amorphous In-Ga-Zn-O (In:Ga:Zn = 3:1:2), In atom (bonded to 5 O; 3.23 Å from the defect) at an O vacancy (charge 0; the missing O was bonded to 1 In and 2 Zn; nearest metals Zn at 1.7 Å, Zn at 1.8 Å, In at 1.8 Å, In at 3.2 Å and Ga at 3.5 Å) | HSE06 on r²SCAN geometries (remark: such values missed their lab check, which had only other elements; a learned potential made the glass) | ¹¹⁵In quadrupole coupling C_Q (eQV_zz/h): -206 MHz
cubic Y2O3 [Ia-3], Ge on Y's site, on the Y site with 6 O neighbours at a mean 2.28 Å, net spin 1 μB at charge 0 and 0 μB at charge -1 | r2SCAN (remark: one charge is never the lowest (negative U); this method missed its lab check) | (0/−1) acceptor level above the valence band: 2.40 eV | (0/−1) acceptor level below the conduction band: 2.27 eV
bare NiAl(110), ordered monolayer of the thiol C6H5F9S (R-SH → RS* + ½ H2, R = 1H,1H,2H,2H-perfluorohexyl), 3.46 molecules per nm², 2 per cell | optB88-vdW on rev-vdW-DF2 geometries (remark: not checked against measurements; noisy by about 0.05 eV) | WF of the uncoated surface: 4.89 eV
reaction Al(MeCp)I* → Al(MeCp)* + I* on Al-terminated D023-ZrAl3(110) | rev-vdW-DF2 (remark: this method puts whole depositions too far uphill) | reaction energy for separately adsorbed reactants and products: -0.15 eV
amorphous In-Ga-Zn-O (In:Ga:Zn = 2:3:1), O atom (bonded to 1 In and 2 Ga; 2.84 Å from the defect) (the higher in coupling of 2 such) at an O vacancy holding two H (charge 0; as two H on metals; the missing O was bonded to 1 In and 2 Ga; nearest metals Ga at 1.8 Å, In at 2.2 Å, Ga at 2.4 Å, Ga at 3.4 Å and Ga at 3.8 Å) | LAK on r²SCAN geometries (remark: such values missed their lab check; a learned potential made the glass) | electric quadrupole coupling constant C_Q of the O-17 nucleus: 5.08 MHz
interfacial Fe in Mo(110)/bcc Ta(110) matched in a coincidence cell, 1 solute per 0.63 nm², 9:8 surface unit cell match, twist angle 19.5°, Ta strain 1.1% and 1.1% | r2SCAN (remark: not checked against measurements; an idealized interface, with no sites tried inside the Ta; an atom of the conductor has entered the other material) | segregation energy at the most stable site, relative to a substitutional site in bulk Mo (negative = favorable segregation): -0.47 eV
hydroxylated wz-ZnO(0001) (5.6 μ-OH nm⁻²), surface Zn atom (bonded to 4 O; 1.3 Å below the adsorbate-free surface's top heavy atom) beside intact adsorbed SiMe3(NMe2), adsorbate coverage of 0.92 per nm² | r²SCAN on r²SCAN+rVV10 geometries (remark: the slab has an unscreened polarization field; a bond of the surface opens) | ground-state Bader charge of Zn: 1.27 e | Bader atomic charge q(Zn) in the core-hole final state, hole charge counted: 1.85 e
MoBr4* → MoBr3* + Br* on Si-terminated tetragonal MoSi2(112) with 6.5 Br/nm² preadsorbed, slab cell with a surface area of 1.24 nm² | rev-vdW-DF2 (remark: the layer has a lower arrangement that the search missed; the saddle has no imaginary mode on a rigid slab; the surface itself rearranges; the layer rearranges into a higher form than its reference, and a lower one may exist; getting through the layer probably has a higher barrier) | TS Mo···Br distance (bond cleavage): 2.99 angstrom | net QTAIM charge on the adsorbate in the transition state: -0.82 e | change in forward activation energy on including zero-point energy: 0.01 eV
Al3Pd2 [P-3m1], freestanding (10-10) thin film (t = 0.8 nm), 7-atomic-layer slab, Al termination on both surfaces, 300 K, current ∥ [1-210] | RPBE on rescaled r²SCAN geometries (remark: not checked against measurements) | conductance per unit width in the ballistic limit (Fermi energy shifted by -0.2 eV): 4.83 G₀/nm | conductance per unit width in the ballistic limit (Fermi energy shifted by -0.1 eV): 4.59 G₀/nm | conductance per unit width in the ballistic limit (Fermi energy shifted by +0.1 eV): 5.73 G₀/nm | conductance per unit width in the ballistic limit (Fermi energy shifted by +0.2 eV): 6.97 G₀/nm
a-GaZnO (Ga:Zn = 1:2), O atom (bonded to 1 Ga and 3 Zn; 3.63 Å from the defect) at interstitial H (charge -1; as a hydroxyl; nearest metals Zn at 2.5 Å, Zn at 2.6 Å, Ga at 2.7 Å, Zn at 2.7 Å and Ga at 2.7 Å) | HSE06 on r²SCAN geometries (remark: such values missed their lab check; a learned potential made the glass; metals trap two of the electrons, and in HSE06 such forms are almost never as stable as charge +1; includes a lasting rearrangement of the glass) | electric quadrupole coupling constant C_Q of the O-17 nucleus: 3.43 MHz
Hf(CpH)(NH2)Cp adsorbed on Hf/N-terminated HfN(100) | r²SCAN+rVV10//rev-vdW-DF2 (remark: the same calculation in rev-vdW-DF2 missed its lab check) | formation energy (reference phases: Hf(s), CH4(g), NH3(g), H2(g)): 8.09 eV
bare α-quartz SiO2(0001), closed by siloxane bridges, etch step (*O)4Si + HF(g) → (*O)3SiF + *OH (HF breaking the Si-O back bond), 1.44 nm² cell | RPBE//r²SCAN+rVV10 (remark: not checked against measurements) | energy change of reaction from isolated reactants to product, best site found: -0.86 eV
macedonite (O3PbTi), calcium substituting for titanium (Ca_Ti), using elemental reference phases for the atomic chemical potentials | rev-vdW-DF2 with HSE06 band edges (remark: not converged with the cell's size; not checked against measurements) | formation energy (EF = Eg/2): 2.18 eV | thermodynamically stable charge state at EF = E_VBM + Eg/2: -2 e
Ga on Ru's site in amorphous Ru50Zr50, mean over sites | RPBE on r²SCAN geometries (remark: the same calculation in r2SCAN missed its lab check; a learned potential made the glass; some hops differ from the host atom's; sites were chosen for an easy hop of the host's atom) | vacancy-hop activation energy relative to Ru self-diffusion (migration barrier difference minus binding energy): 0.18 eV
alpha-quartz GeO2 [P3_121], complex of fluorine substituting for oxygen and yttrium substituting for germanium (F_O–Y_Ge), charge +1, spin 1/2, about C1 symmetry, nucleus: O with 1 Ge at 1.71 Å and 1 Y at 2.05 Å, 2.85 Å from the atom with the most spin | r²SCAN on HSE06 geometries (remark: in a test radical the isotropic part was over 25% off the all-electron value) | Fermi contact hyperfine coupling a_iso of ¹⁷O: -13.8 MHz | A_dip(¹⁷O) (A∥ = A_iso + 2A_dip): -10.2 MHz
gas-phase dissociative electron attachment e⁻ + Ni(OH)(iPr-amd) → Ni(OH)⁻ + iPr-amd, iPr-amd: N,N'-diisopropylacetamidinato | PBE0-D3(BJ)//ωB97X-D3(BJ) (remark: not checked against measurements; a ground state's spin is unsure) | 0 K thermochemical threshold energy: 2.67 eV